Task: estimate the DFT-r2SCAN result for MgZnO2 (Pmc21) with Ce on 6.25% of the Zn sites (1.3×10²¹ cm⁻³) (ordered alloy, periodic array of neutral dopants, at the undoped r2SCAN lattice, no spin-orbit coupling) (remark: not checked against measurements; dopant states pin the Fermi level, so the carrier count is an estimate).
Answer: Ce contribution to the conduction band minimum 3.5 % and conduction-band-edge spin splitting ΔEc (minority − majority) 0.017 eV